{"compound": "RhNi2MgN", "space_group": "P4/mmm, no. 123", "method": "DFT-r2SCAN", "interband imaginary permittivity ε″ at 0.5 eV": 29, "interband imaginary permittivity ε″ at 0.75 eV": 40, "interband imaginary permittivity ε″ at 1 eV": 23, "interband imaginary permittivity ε″ at 1.25 eV": 20, "interband imaginary permittivity ε″ at 1.5 eV": 15, "interband imaginary permittivity ε″ at 2 eV": 12}
{"compound": "Pt5PdCa8", "space_group": "I-4, no. 82", "method": "DFT-r2SCAN", "calculated band gap [eV]": 0.00}
{"compound": "CoLa2Ba", "space_group": "R-3m, no. 166", "method": "DFT-r2SCAN", "volume per atom [Å^3/atom]": 37.7}
{"compound": "Ga4Ru4La3", "space_group": "I-43m, no. 217", "method": "DFT-r2SCAN", "Bader volume averaged over La sites [Å^3]": 23.5, "Bader volume averaged over Ru sites [Å^3]": 20.3, "Bader volume averaged over Ga sites [Å^3]": 19.1}
{"compound": "CoLa4Ge", "space_group": "C2/c, no. 15", "method": "DFT-r2SCAN", "magnetization M [μB/atom]": 0.13}
{"compound": "CdAg2Cs2Cl6", "space_group": "R-3m, no. 166", "method": "r2SCAN+rVV10", "E_f [eV per atom]": -1.46}
{"compound": "Y5Cu2Au", "space_group": "I4/mcm", "method": "DFT-r2SCAN", "magnetization M [μB/atom]": 0.19}
{"compound": "Zn2Pt2LaBa", "space_group": "P-3m1, no. 164", "method": "DFT-r2SCAN", "bulk modulus [GPa]": 68}
{"compound": "InSnBi2", "space_group": "Fm-3m", "method": "r2SCAN+rVV10", "Bader volume averaged over In sites [Å^3]": 25.1, "Bader volume averaged over Sn sites [Å^3]": 27.1, "Bader volume averaged over Bi sites [Å^3]": 31.2}
{"compound": "C18H20N4O6", "space_group": "P-1, no. 2", "method": "r2SCAN+rVV10", "energy separation ΔE to the next valence band [eV]": 0.00}
{"compound": "AuAg2Sc3", "space_group": "P4/mmm, no. 123", "method": "DFT-r2SCAN", "electronic DOS at the Fermi energy [per eV per atom]": 0.64}
{"compound": "AlTiCu2", "space_group": "P63/mmc, no. 194", "method": "DFT-r2SCAN", "real relative permittivity (n² − k²) at 633 nm": 3.8, "Im(ε) at 633 nm": 21}
{"compound": "CeCrS3", "space_group": "Pnma", "method": "DFT-r2SCAN", "me* (DOS) [mₑ]": 0.41, "Nc at 300 K [per cm³]": 6.5e+18, "ΔE to next CB (same spin) [eV]": 0.29, "energy separation to the opposite-spin conduction band minimum [eV]": 0.08, "effective hole mass [mₑ]": 6.6, "density-of-states mass md* for holes [mₑ]": 7.2}
{"compound": "AuMnCr2N", "space_group": "Pmm2, no. 25", "method": "DFT-r2SCAN", "remark": "metallic, and in good metals electrons carry most of the heat", "Pugh ratio (K/G)": 1.65, "longitudinal speed of sound [km/s]": 5.24, "transverse wave speed cT [km/s]": 3.03, "average acoustic velocity [km/s]": 3.36, "T_Debye [K]": 426, "lower limit of lattice thermal conductivity [W/(m K)]": 1.1}
{"compound": "InAgF4", "space_group": "Cmmm, no. 65", "method": "DFT-r2SCAN", "me* (DOS) [mₑ]": 0.50, "Nc at 300 K [per cm³]": 9e+18, "gap to the next-higher conduction band [eV]": 4.47, "effective hole mass [mₑ]": 12, "density-of-states mass md* for holes [mₑ]": 18, "effective density of states in the valence band at 300 K [per cm³]": 2e+21}
{"compound": "Sc2MnRb3S6", "space_group": "C2/m, no. 12", "method": "DFT-r2SCAN", "magnetization M [μB/atom]": 0.00}